Hf2 Mo1 Zn1 in P4/mmm, tetragonal | r2SCAN | real part of the dielectric constant at a wavelength of 633 nm: 5.9 | imaginary permittivity ε″ at 633 nm: 15
Cu1 Ge1 La3 Se7 in P6₃, hexagonal | r²SCAN+rVV10 | barycentre of the filled part of the Ge 4s band referenced to the valence band edge Ev: -9.66 eV | electron occupation of the 4p subshell per germanium atom: 2.3 | electron occupation of the 4p subshell per selenium atom: 4.6 | barycentre of the filled part of the Se 4p band referenced to the valence band edge Ev: -2.35 eV